Computed values

* clean (100) face of TiN versus amorphous Si3N4 carrying 4.3 NH2 and 4.3 NH groups per square nanometer, initial uptake of RuO4 after the inhibitor ethanol (100 Pa; a full layer wherever it stays), precursor pressure at the surface 10 Pa: transition-state theory on rev-vdW-DF2//r2SCAN+rVV10 (no better than guessing on published processes) (remark: this method missed its lab check on sticking probabilities; first steps on ideal surfaces, not a film's selectivity; one patch of a glass that a learned potential made; the limits are for a further step that takes 1 s or no time; the slab has a lower form; this approach missed its lab check on selectivity; uptake on Si3N4 is rough; uptake on TiN(100) is rough) lower bound of log10 of the TiN(100)-to-Si3N4 uptake-rate ratio at 350 °C 7.8, upper bound on log10(r_TiN(100)/r_Si3N4) at 350 °C 10.1